First-principles data

| Formula | Space group | System | Method | Heat of formation [eV per atom] | experimental value |
|---|---|---|---|---|---|
| trigonal AlMgS5ScZn | P3m1 | - | r2SCAN | -1.5 | - |
| double perovskite La2NiO6Ru | - | - | r2SCAN | -2.5 | - |
| Cu2O | Fd-3m | - | r2SCAN | -0.3 | Cu2O (cuprite, Pn-3m): formation enthalpy -168.6 kJ/mol (298 K) |
| orthorhombic BaMg2Sn | Pnma | - | r2SCAN | -0.3 | - |
| monoclinic alumina | P2/m | - | r2SCAN | -3.1 | Al2O3 (phase not stated): formation enthalpy -1669.8 kJ/mol (298 K) |
| LiAlHO | Cm | - | r2SCAN+rVV10 | -1.6 | - |
| monoclinic CaN2SnZn | P21/m | - | r2SCAN | -0.6 | - |
| tetragonal CoCuNiS4Sn | I-4 | - | r2SCAN+rVV10 | -0.4 | - |
| triclinic Au2O6Os | P-1 | NSP calculation | r2SCAN | -0.5 | - |
| orthorhombic MoO7RhTa | C2221 | NSP calculation | r2SCAN+rVV10 | -2.2 | - |
| tetragonal CrGeY6 | P-4 | - | r2SCAN | -0.2 | - |
| orthorhombic Mo2Ni3Si3W | Pnma | - | r2SCAN | -0.4 | - |